At the HSE06 level, Mg substituting for Li in Na2LiRhH6 (space group Fm-3m) (1 in 4) (remark: doubtful) shows a total magnetic moment per cell of 0.000 μ_B and a largest on-site spin moment of 0.000 μ_B.

At the r²SCAN level, I substituting for Te in Li2MgGeTe4 (space group I-4) (1 in 16) shows a total magnetic moment per cell of 1 μ_B and a largest on-site spin moment of 0.232 μ_B.

According to r²SCAN, a (110) film of TiV5 (~14 Å slab cut parallel to the {211} planes of the cubic parent structure) has a theoretical band gap of 0.00 eV.

At the LDA level, tetragonal Pt5InBi (space group P4/mmm) shows a D(E) averaged from about 0.4 eV below to about 0.4 eV above EF of 0.408 states/eV per atom.

According to r²SCAN, tetragonal ZrNbMo2Cr4C4 (space group I4mm) has a D(E) averaged from about 0.4 eV below to about 0.4 eV above EF of 0.605 states/eV per atom, a G_Hill of 155.2 GPa, a VRH-averaged elastic modulus E of 390.7 GPa, a formation energy referenced to the P4mm phases of NbMoCr2C2 and ZrMoCr2C2 of -0.167 meV per atom, a Poisson's ratio (Hill) of 0.259 and a longitudinal sound velocity vl (polycrystalline) of 7.918 km s⁻¹.

At the r²SCAN level, Os(U) in cubic double perovskite Ba2UZnO6 (1/4 substitution) (remark: doubtful) shows a theoretical max. energy gap near EF of 0.929 eV.

At the PBEsol level, Na(Ca) (next to 5 Ca, 8 Mg and 1 Sc) in tetragonal Ca3Mg4Sc (space group P4/mmm) (1/12 substitution) shows a unit cell dimension a of 3.732 angstrom, a cell parameter along the c axis of 16.11 angstrom, a mean dopant–neighbour distance over the 14 closest atoms of 3.544 angstrom and a relative change in mean atomic volume of -0.349 %.

At the SevenNet-0 (machine-learned potential) level, a neutral S-on-As antisite in ScAsS (space group P4/nmm) (48-atom cell, from the pure elements) shows a formation energy of -0.31 eV.